Within r²SCAN ΔSCF on r²SCAN+rVV10 geometries, a surface As atom (bonded to H and 3 In; 0.4 Å below the adsorbate-free surface's top heavy atom) beside the adsorbed product of the step H2S → SH* + H* (H2S dissociates at a bond to H) on bare InAs(110) surface (at a coverage of 0.64/nm²) (remark: its lab check passed, but had no case like this; the product may have lower forms) is found to have an As 3d5/2 chemical shift referenced to the substrate's own As 3d5/2 line of 0.62 eV, an initial-state component of the As 3d5/2 binding energy shift with respect to the substrate line of 0.20 eV and a final-state component of the As 3d5/2 CLS (referenced to the substrate line) of 0.42 eV.

Within HSE06 ΔSCF on r²SCAN+rVV10 geometries, a surface As atom (bonded to 2 Ga and In, and to C of the adsorbate; 0.4 Å below the adsorbate-free surface's top heavy atom) beside intact adsorbed hexafluoroacetylacetone (enol) on bare In$_{0.5}$Ga$_{0.5}$As(110) surface (at a coverage of 0.69/nm²) (remark: its lab check passed, but had no case like this; the alloy is an ordered stand-in) is found to have an As 3d5/2 chemical shift referenced to the substrate's own As 3d5/2 line of 0.77 eV.

Within r²SCAN ΔSCF on r²SCAN+rVV10 geometries, an As atom (bonded to 3 H, and to Si of the surface) of intact adsorbed AsH3 on buckled-dimer Si$_{0.5}$Ge$_{0.5}$(100)p(2×2) surface without adsorbates (at a coverage of 0.82/nm²) (remark: not checked against measurements; one random arrangement of the alloy; at best metastable, as a reacted form is lower) is found to have an arsenic 3d5/2 core-electron binding energy shift (ΔCEBE) from As bonded to 3 H in gaseous AsH$_{3}$ of -0.46 eV, an As 3d5/2 binding-energy shift excluding final-state relaxation, relative to As coordinated to 3 H in gaseous AsH$_{3}$ of 2.43 eV and a screening term in ΔE$_{B}$(As 3d5/2) relative to As bound to 3 H in AsH$_{3}$(g) of -2.89 eV.

Within PBEsol ΔSCF on r²SCAN+rVV10 geometries, an As atom (bonded to 3 H, and to Hf of the surface) of intact adsorbed AsH3 on monoclinic HfO$_{2}$($\bar{1}$11) fluorinated to 18.3 F atoms/nm² (at a coverage of 0.76/nm²) (remark: not checked against measurements; the surface is metastable, as it has a lower form; a bond of the surface opens) is found to have an arsenic 3d5/2 core-electron binding energy shift (ΔCEBE) from As bonded to 3 H in gaseous AsH$_{3}$ of 0.17 eV.

An As atom (in AsH; bonded to H, and to N and Si of the surface) of reacted AsH3 (split into AsH (on N and Si), H (on Si) and H (on N)) on bare β-Si$_{3}$N$_{4}$ (0001) surface (at a coverage of 0.67/nm²) was studied in r²SCAN ΔSCF on r²SCAN+rVV10 geometries (remark: not checked against measurements; the surface is metastable, as it has a lower form; other products may be lower), where its arsenic 3d5/2 core-electron binding energy shift (ΔCEBE) from As bonded to 3 H in gaseous AsH$_{3}$ equals -1.24 eV, its As 3d5/2 binding-energy shift excluding final-state relaxation, relative to As coordinated to 3 H in gaseous AsH$_{3}$ equals 0.99 eV and its screening term in ΔE$_{B}$(As 3d5/2) relative to As bound to 3 H in AsH$_{3}$(g) equals -2.23 eV.